First-principles data

When CoMoNb2(110) (Fm-3m) (4.4-Å-thick slab) is calculated with PBEsol, the average nearest-neighbor distance ⟨dNN⟩ is 2.491 Å, the extent of the slab's atomic coordinates along the surface normal is 2.089 Å and the shortest interatomic distance is 2.468 Å.